{"compound": "Ta4HfSi3", "space_group": "I4/mcm", "system": "(101) surface, 11.3 Å film", "method": "optB88-vdW", "remark": "doubtful: it includes the strain energy of another functional's geometry", "surface energy [J/m2]": 2.13}
{"compound": "V4O3F5", "space_group": "Imm2", "system": "Zr substitutional on vanadium (Zr_V) (next to 3 F and 3 O), 1 in 12", "method": "SOGGA", "net spin moment of the cell [μB]": 26, "largest spin moment on one atom [μB]": 2.427}
{"compound": "Ni2Zr2Si3", "space_group": "P21/m", "system": "Ti substitutional on Zr (TiZr) (9-fold site), 1 in 8", "method": "PBEsol", "substitution energy [eV]": 0.97}
{"compound": "AgPd3Te", "space_group": "P21/m", "system": "(010) surface, 7.1 Å film", "method": "PET-OMat-S (machine-learned potential)", "surface energy [J/m2]": 0.68}
{"compound": "CuPt5", "space_group": "C2/m", "method": "MACE-MPA-0 (machine-learned potential)", "shear modulus (Hill average) [GPa]": 66.34, "Young's modulus (Hill average) [GPa]": 181.9, "Poisson's ratio (Hill average)": 0.371, "longitudinal speed of sound in a polycrystal [km/s]": 4.120, "transverse speed of sound in a polycrystal [km/s]": 1.866, "elastic Debye temperature [K]": 253.5}
{"compound": "trigonal Ge2Bi2Te5", "system": "As substitutional on Te (AsTe) (next to 3 Bi and 3 Ge), 1 in 20", "method": "rev-vdW-DF2", "remark": "doubtful", "substitution energy [eV]": 0.75}
{"compound": "ZnPt2Si2", "space_group": "C2/m", "system": "(110) surface, 16.5 Å film", "method": "PBEsol", "mean distance to the nearest neighbour [Å]": 2.425, "distance between the film's outermost nuclei [Å]": 15.46, "shortest distance between two atoms [Å]": 2.335}
{"compound": "TaCo2B4", "space_group": "Immm", "system": "(001) surface, 12.4 Å film", "method": "r2SCAN", "work function [eV]": 5.01}